Simulation summary

regular Ge–Si bond in the interfacial region of SiO2 on Ge(001), site with 2 Ge, 1 O and 1 Si neighbors in amorphous SiO2, 0.2 Å away from interface 2 / r²SCAN (remark: one site in one model; one charge is only metastable; includes a wider rearrangement of the stack; the defect moves or rebonds away from this site; a lower state of another sort isn't counted; not converged with the cell's size; the same calculation in HSE06 missed its lab check) / thermodynamic charge-state transition energy (+2/0) from the top of the germanium valence band: -0.28 eV
V_O near the HfO2/Ge(001) interface, 0.4 Å into the amorphous HfO2 from interface 1, the upper (001) face of Ge against HfO2, at a site bonded to 2 Ge + 1 Hf / TASK (remark: one site in one model; one charge is only metastable; the same calculation in HSE06 missed its lab check) / thermodynamic charge-state transition energy (0/-2) from the top of the germanium valence band: 0.80 eV
regular Ge-Ge bond with an added F atom near the nitrided GeO2/Ge(001) interface, located in Ge, interface 2 at a distance of 1.1 Å / HISS (remark: one site in one model; a metastable level in HSE06; the passivant doesn't stay bonded at the defect; the same calculation in HSE06 missed its lab check) / thermodynamic charge-state transition energy (0/-1) from the top of the germanium valence band: 0.08 eV
germanium vacancy (V_Ge) in the vicinity of the Ge(001)-Al2O3 interface, 0.6 Å into the Ge from interface 1, the upper (001) face of Ge against Al2O3, at a site bonded to 2 Ge + 2 O / r²SCAN (remark: one site in one model; a metastable level in HSE06; the defect moves or rebonds away from this site; its rebonding leaves an atom further out short of a bond; not converged with the cell's size; the same calculation in HSE06 missed its lab check) / thermodynamic charge-state transition energy (-3/-4) from the top of the germanium valence band: 0.12 eV